With PBE, we obtain for Al6SbP2As3 (Cm) (remark: doubtful) an electron effective mass m* of 0.32 m_e.
Calculations on a sheet of HfZrS4 (P2/m) (2 layers) with GLLB-SC (remark: doubtful) yield an electron effective mass m* of 0.47 m_e.
With PBE, we obtain for orthorhombic ordered AlP0.25As0.75 (Pmm2, No. 25) an electron effective mass m* of 0.31 m_e.
With PBE+D3(BJ), we obtain for an isolated sheet of monoclinic ordered W0.5Mo0.5SSe (Cm, No. 8) (2-layer slab) (remark: doubtful) an electron effective mass m* of 0.60 m_e.
With r2SCAN+D3(BJ), we obtain for monoclinic ordered W0.75Mo0.25S1.5Te0.5 (Pm, No. 6) an electron effective mass m* of 0.64 m_e.
Calculations on monoclinic Zr3GeSi2N8 (Pm, No. 6) with LDA (remark: doubtful) yield an electron effective mass m* of 0.73 m_e.
Calculations on orthorhombic MoW2O9 (Cmmm, No. 65) with PBE (remark: doubtful: the gap is so narrow that the bands may be inverted) yield an electron effective mass m* of 0.24 m_e.
Calculations on an isolated sheet of PbBi2Te4 with PBE yield an electron effective mass m* of 0.10 m_e.
With PBEsol, we obtain for gamma-NaAlO2 an electron effective mass m* of 0.42 m_e.
Calculations on tetragonal ordered Ba0.5Sr0.5HfO3 (I-42m, No. 121) with PBE yield an electron effective mass m* of 0.63 m_e.
Calculations on BiSbTe2Se (R3m) with r2SCAN+rVV10 yield an electron effective mass m* of 0.13 m_e.
Calculations on orthorhombic SnGePCl (Pmn21, No. 31) with rev-vdW-DF2 yield an electron effective mass m* of 0.45 m_e.
Calculations on Pb6S5Se (C2/m) with RPBE (remark: doubtful) yield an electron effective mass m* of 0.14 m_e.
With PBE, we obtain for triclinic TeSe8 (P1, No. 1) an electron effective mass m* of 0.22 m_e.
Calculations on rhombohedral Bi2Se3 (R-3m) with LDA (remark: doubtful: the gap is so narrow that the bands may be inverted) yield an electron effective mass m* of 0.11 m_e. When it is measured, the electron mass is 0.15 m_e (trigonal, density-of-states).
Calculations on bulk Janus 3R-MoSSe with PBE+D3(BJ) yield an electron effective mass m* of 0.60 m_e.
Calculations on SiGe3O8 (C2) with PBEsol yield an electron effective mass m* of 0.52 m_e.
Calculations on orthorhombic ordered Al0.75In0.25P0.5As0.25Sb0.25 (Pmm2, No. 25) with BLYP yield an electron effective mass m* of 0.10 m_e.
With PBEsol, we obtain for Sn3O4 (P42/mbc) an electron effective mass m* of 0.30 m_e.
Calculations on orthorhombic ordered Ba0.5Sr0.5Zr0.5Ti0.5O3 (Pmmm, No. 47) with rSCAN yield an electron effective mass m* of 0.64 m_e.
With TPSS, we obtain for Rb2CdHgF6 (Fm-3m) an electron effective mass m* of 0.43 m_e.
Calculations on MgCdZn2Si2O8 (C2) with PBEsol yield an electron effective mass m* of 0.34 m_e.
Calculations on an isolated sheet of monoclinic SnPtS2Se2 (P2/m, No. 10) (2-layer slab) with r2SCAN+rVV10 yield an electron effective mass m* of 0.54 m_e.
With PBE, we obtain for rhombohedral ordered In0.4Ga0.4Al0.2P (R3m, No. 160) an electron effective mass m* of 0.09 m_e.